Task: estimate the r2SCAN molecular dynamics result for the recoil ejection of TiO from the surface of bare TiN(100) modified by 2:1 O-for-N replacement (8.4/nm²) (whole TiO group kicked away from the surface along its normal, ligands shared with neighbours included, 3 Ti-O and 1 O-Ti surface bonds, Ti 0.61 Å below the topmost atom, 0.71 nm² slab cell at 0 K, single trajectory, 13.89 eV recoil).
Answer: backward pull on the TiO unit 8.35 fs into the trajectory 4.96 eV/Å, backward pull on the TiO unit 17.56 fs into the trajectory 3.89 eV/Å, backward pull on the TiO unit 27.3 fs into the trajectory 4.46 eV/Å, backward pull on the TiO unit 37.92 fs into the trajectory 4.50 eV/Å, backward pull on the TiO unit 52.74 fs into the trajectory 3.90 eV/Å and backward pull on the TiO unit 68.64 fs into the trajectory 2.51 eV/Å